Compound  Symmetry  Case  Method  Result
orthorhombic NbPF  Cmmm  -  PBEsol  density 5.001 g/cm³; mean distance to the nearest neighbour 2.264 Å; lattice constant a 7.658 Å; lattice constant b 9.202 Å; lattice constant c 2.693 Å; mean distance from the P site to its 3 nearest neighbours 2.499 Å
tetragonal TaCrC2  P4/mmm  -  PBE  elastic constant C13 100.8 GPa; elastic constant C33 596.9 GPa; elastic constant C44 145.0 GPa; largest spin moment on one atom 1.954 μB
tetragonal FePt2  I4/mmm  keeping the FeNi2 lattice  r²SCAN  density of states within about 0.2 eV of the Fermi level 0.576 states/eV per atom; mean Fermi velocity 6.326 10⁵ m/s; spin polarisation near the Fermi level 4.46 %; largest spin moment on one atom 2.798 μB
hexagonal LiAg3  P63/mmc  -  PBE  volume 17 Å³/atom